Computed values

Task: estimate the rev-vdW-DF2 result for the reaction (Cp)* → cyclo[CCHCHCHCH]* + H* on Si-terminated NiSi2(111) precovered with 15.6 Si per nm² (1.15 nm² cell) (remark: this method missed its lab check on clean surfaces' barriers; the barrier may be too high, as the path starts above the reactants' lowest state; the surface itself rearranges).
Answer: transition-state energy relative to that on the clean surface, both referenced to the gas phase 0.41 eV

Q: What does DD-r2SCAN give for the Sc_Y defect in cubic Y₂O₃ (on the Y site with 6 O neighbours at a mean 2.28 Å, net spin 0 μB at charge 0 and 1 μB at charge -1) (remark: the host also self-traps holes; such values missed their lab check)?
A: The luminescence band width at 0 K for capture of a hole by the defect with charge -1 is 0.58 eV.

Task: estimate the optB86b-vdW on r2SCAN geometries result for vacancy-assisted Mg migration in tetragonal NbAl₃ (space group I4/mmm) (on Al's site, paired with a vacancy of Al) (remark: not checked against measurements; activation energies built on it missed their lab check).
Answer: activation energy for migration within the (001) plane 0.93 eV, upper bound on the migration barrier for three-dimensional diffusion 1.32 eV and highest transition-state energy among the impurity hops, referenced to the ground-state impurity–vacancy complex 0.76 eV

Task: estimate the r2SCAN+rVV10 result for the reaction Ge-O-H* + ZrCl4 → Ge-O-ZrCl3* + HCl (next cycle's ligand exchange; following O-H* + GeCl4 → O-GeCl3* + HCl and then O-GeCl3* + H2O → O-GeCl2(OH)* + HCl and then O-GeCl2(OH)* + H2O → O-GeCl(OH)2* + HCl and then O-GeCl(OH)2* + H2O → O-Ge(OH)3* + HCl; the grafted Ge is bonded to one O of the surface) on α-cristobalite SiO2(101) with 4.9 single silanols per nm² (1.63 nm² cell) (remark: not checked against measurements).
Answer: ΔE_ads of the pre-reaction complex (negative when bound) -1.57 eV, ΔE_rxn (separated reactants → separated products) -0.25 eV, energy of the separated products relative to the separated reactants for the best site identified -0.61 eV, relative energy of the adsorbed product state before desorption (separated reactants = 0) -0.79 eV and gaseous product desorption energy 0.54 eV

Task: estimate the r2SCAN meta-GGA result for a vacancy of O next to interstitial H in ZrSiO4 (space group I41/amd) (charge +1, Cs symmetry, atom: the defect's H, with 1 Si and 1 Zr as neighbours) (remark: the H fills the vacancy).
Answer: on-site force constant along the stiffest axis (all other atoms fixed) 15.0 eV/Å², intermediate principal value of the onsite force-constant tensor Φ_ii (all other atoms clamped) 3.41 eV/Å², minimum principal value of the onsite force-constant tensor Φ_ii (all other atoms clamped) 2.08 eV/Å² and ΔZPE (H − D, harmonic approximation) 67 meV

Task: estimate the r2SCAN+rVV10//rev-vdW-DF2 result for the reaction Ru(dmbd)(CO)3* → Ru(CO)3* + dmbd* on Ru(10-15) precovered with 1.2 dmbd per nm² (1.69 nm² cell, dmbd: 2,3-dimethylbutadiene) (remark: the same calculation in rev-vdW-DF2 missed its lab check on clean surfaces' barriers).
Answer: transition-state energy relative to the gas-phase reactant -4.43 eV

Q: What does r2SCAN ΔSCF give for an N atom (bonded to 6 Ti at 2.13 to 2.14 Å; 3.0 Å from the defect's centre; 3.5 Å into the electrode from the electrode's outer plane that the polarization points away from) at an N vacancy (1.1 Å into the electrode from the electrode's outer plane that the polarization points towards) in a stack of orthorhombic Hf0.5Zr0.5O2 between TiN(111) electrodes with 5.6 more O per nm² (remark: atoms' shifts narrowly missed their lab check; one small model of the interface; the oxide has a head-to-head domain wall)?
A: The N 1s core-electron binding energy (CEBE) from the Fermi level, with one-line calibration to experiment is 397.09 eV and the N 1s core-level shift (CLS) referenced to the mean binding energy within the electrode in the absence of the defect is 0.11 eV.

Q: What does RPBE at r2SCAN's lattice give for Cd on In's site next to Si on In's site in zinc-blende InP (space group F-43m) (charge 0, Cs symmetry, local vibrational mode: the 3rd highest of 8 found about its light atoms) (remark: further local modes may be missing)?
A: The harmonic mode frequency ω (64-site supercell, Brillouin zone sampled at one point) is 408 1/cm.

Q: What does r2SCAN meta-GGA give for Au on In's site in bixbyite In2O3 (space group Ia-3) (on the In site with 6 O neighbours at a mean 2.19 Å, net spin 1 μB at charge +1 and 0 μB at charge 0, in a metastable form at charge +1) (remark: one charge is never the lowest (negative U); such values missed their lab check)?
A: The Franck–Condon relaxation energy in charge state +1 after a vertical transition from charge state 0 is 0.70 eV, the Huang–Rhys factor for lattice relaxation after the charge-state change 0 → +1, evaluated in charge state +1 is 20, the accepting-mode phonon energy ħΩ for charge state +1, along the +1/0 configuration coordinate is 28 meV, the Franck–Condon relaxation energy in charge state 0 after a vertical transition from charge state +1 is 0.89 eV, the Huang–Rhys factor for lattice relaxation after the charge-state change +1 → 0, evaluated in charge state 0 is 27 and the accepting-mode phonon energy ħΩ for charge state 0, along the +1/0 configuration coordinate is 28 meV.

Task: estimate the HSE06 hybrid DFT result for W on B's site in zinc-blende BP (space group F-43m) (neutral, 1 unpaired electron) (remark: rough, as its electronic state depends on the k-points).
Answer: separation between the tungsten atom and each of its 4 nearest phosphorus atoms 2.23 angstrom

Task: estimate the RPBE result for missing O atom near the interface of a SiO₂ film on Si(001) (0.1 Å into the Si from interface 1, total charge 0, reaction: Si-Si + HCl → Si-Cl + H-Si) (remark: one path at one site in one model; not checked against measurements).
Answer: forward activation energy 1.17 eV, reverse activation energy 0.53 eV and energy difference between final and initial states, E_f − E_i 0.64 eV

Q: What does r2SCAN ΔSCF on r2SCAN+rVV10 geometries give for an O atom (in O2; bonded to O, and to Ga of the surface; accepting an H bond from N) of reacted O3 (split into H2NO (with NH2 from the slab, with no bond to the surface) and O2 (on Ga)) on GaN(10-10), with one NH2 on each top Ga and one H on each top N (coverage 1.01 per nm²) (remark: its lab check passed, but had no case like this; other products may be lower)?
A: The binding energy E_b of the oxygen 1s level with respect to the vacuum level of the surface without adsorbates (calibrated to one measured line) is 536.15 eV.